Calculated properties

According to LDA + Kubo-Greenwood on PBEsol geometries, carbon atoms randomly occupying silicon lattice sites in orthorhombic NiSi (nickel monosilicide) [Pnma] (mean over directions with stationary atoms, defect-to-lattice-site ratio 12.0:100, or 24% of the silicon positions) (remark: not checked against measurements; many defects may have changed form on relaxing; not fully relaxed) has a residual electrical resistivity of 112 micro-ohm cm and a residual resistivity per unit defect concentration of 9.3 μΩ cm per % of sites.

At the r2SCAN level, Se substituting for O at the I2 intrinsic stacking fault on (0001) in hexagonal ZnO (zinc monoxide) [P6_3mc] (charge state 0) (remark: not checked against measurements) shows an E_seg at the site nearest the fault plane, negative for binding of -0.120 eV and a change in fault energy per 1% of sites, estimated for a dilute random solid solution of -1.3 mJ/m².

At the r2SCAN level, Ca,O-codoped wurtzite AlN with 4.17% of the cation sites occupied by Ca and 4.17% of the anion sites by O (stress-free, single Al46Ca2N46O2 special quasirandom structure, lowest-barrier path found without constraints for polarization reversal in 48 formula units) (remark: not checked against measurements) shows an energy barrier for polarization reversal of 79.4 meV per formula unit.

At the ωB97X-D3(BJ) level, gaseous MoCp(CO)2(NO)⁺ (doublet, cation of: dicarbonyl(cyclopentadienyl)(nitrosyl)molybdenum) shows a ZPE correction of 3.001 eV.

According to transition-state theory on ωB97M-V//r2SCAN+rVV10, the reaction O-H* + SiMe2(NMe2)2 → O-SiMe2(NMe2)* + HNMe2 (SiMe2(NMe2)2 = bis(dimethylamino)dimethylsilane) on hydroxylated m-ZrO2(-111) slab carrying 4.5 bridging OH per nm² (A = 1.33 nm², P = 10 Pa) (remark: r2SCAN+rVV10 missed its lab check on sticking probabilities) has a log10(k_rev/s⁻¹) at 250 °C of -3.4 and a log10 of the fraction of impinging molecules that react at 250 °C of -3.2.

At the PBE0-D3(BJ)/SMD//B3LYP-D4 level, the aqueous cleavage of the Ga-O bond of Ga(OH)2(H2O)-OGa(OH)2(H2O) (a cluster model of Ga2O3) by water (helped by NH3) (3 further explicit waters, etchant at 1 mol/L, hydrolysis) (remark: this method missed its lab check; includes the metal's uptake of water; the metal may hold too few waters; forms with a further bridge, which can be much lower, were left out) shows a Gibbs free energy of the reactant complex relative to the separated reactants at 25 °C of -31.6 kJ/mol, a ΔG‡ (Ga–O cleavage, 25 °C, vs. separated reactants) of 2.1 kJ/mol and a free energy of the product complex with respect to the isolated reactants at 25 °C of -23.3 kJ/mol.

According to ωB97M-V//ωB97X-D3(BJ), the gas-phase dissociative electron attachment e⁻ + RhCp(SMe2) → Rh(SMe2) + Cp⁻ (remark: not checked against measurements; a ground state's spin is unsure) has a thermochemical threshold Eth(0 K) of 1.29 eV.

At the r2SCAN-D4//ωB97X-D3(BJ) level, the gas-phase dissociation IrCp(C4H6) → IrCp + 1,3-C4H6 (ligand: butadiene) (remark: not checked against measurements) shows a bond dissociation energy at 0 K of 4.70 eV.

According to LAK ΔSCF on r2SCAN geometries, an O atom (of a hydroxyl; neighbours In at 2.21 Å (which has 5 O), In at 2.25 Å (6 O); H at 0.968 Å; 0.97 Å from the defect) at interstitial H (charge -1; as a hydroxyl; nearest metals In at 2.6 Å, In at 2.6 Å, Zn at 2.7 Å, Zn at 2.8 Å and Zn at 3.0 Å) in amorphous In-Ga-Zn oxide (In:Ga:Zn = 2:1:2) (remark: a learned potential made the glass; it may ionize in a larger cell; metals trap two of the electrons, and in HSE06 such forms are almost never as stable as charge +1; includes a lasting rearrangement of the glass; without the cell's charged background, about 0.2 eV higher per unit of positive charge) has an O 1s XPS binding energy shift vs. the mean over O atoms in the defect-free film of 1.39 eV.

According to transition-state theory on HSE06-D3(BJ)//r2SCAN+rVV10, the reaction O-H* + AlMe2(OiPr) → O-AlMe(OiPr)* + CH4 (AlMe2(OiPr) = isopropoxodimethylaluminium) on non-crystalline HfO2 with 6.7 surface OH groups per square nanometer (A = 1.19 nm², P = 10 Pa) (remark: r2SCAN+rVV10 missed its lab check on sticking probabilities; includes a rearrangement of the surface; one patch of a glass that a learned potential made; with estimated vibrations) has a log10(k/s⁻¹) from the adsorbed state at 250 °C of 3.5.

According to PBEsol, the migration of a substitutional Pd impurity atom into a neighboring V_Cu in cubic Cu (copper) [Fm-3m] (2.53 Å hop along (0, 0.5, 0.5) in fractional coordinates) (remark: not checked against measurements) has a forward hop barrier of 0.92 eV.

At the ωB97X-D3(BJ) level, the reactant complex of the gas-phase protolysis Co(acac)2 + HCOOH → Co(HCOO)(acac) + Hacac (quartet; Hacac: acetylacetone (enol), acac: acetylacetonate) shows a ΔS(298 K, 1 bar) relative to separated reactants of -151.6 J/(mol K), a sum of Hirshfeld atomic charges Σq over the fragment from reactant 1 of -0.03 e and a sum of atomic spin populations over the first reactant of 2.96.

At the r2SCAN-D4//ωB97X-D3(BJ) level, gaseous BHCl (name: chlorohydridoboron) (remark: not checked against measurements) shows a vertical IP of 8.89 eV, a vertical EA of 0.21 eV, an adiabatic electron affinity Eea of 0.44 eV and an anion vertical electron detachment energy (VEDE) of 0.98 eV.

According to r2SCAN, the Σ13 (31-40)[0001] symmetric tilt grain boundary in hcp Re has a largest interstitial void radius, measured to the nearest nucleus of 2.20 Å.

According to ωB97M-V//ωB97X-D3(BJ), the reaction MoOF4(g) → MoF4(g) + O(g) (remark: not checked against measurements; unsure, as CCSD(T) disagrees) has a bond dissociation energy at 0 K of 5.57 eV.

At the RPBE//r2SCAN+rVV10 level, the reaction H2O(g) → O(surface) + H2(g) on initially bare TiN(100), after adsorbing 22.4 O per nm² (0.71 nm² cell) (remark: not checked against measurements; a rebuilt layer, which a real surface needn't reach; the slab may be too thin) shows a cumulative average reaction energy up to this coverage, starting from zero of -0.21 eV.